Zr3Ni4SiGe3 (Imm2, #44) was studied in SG4, where its volume per atom equals 14.6 Å³/atom.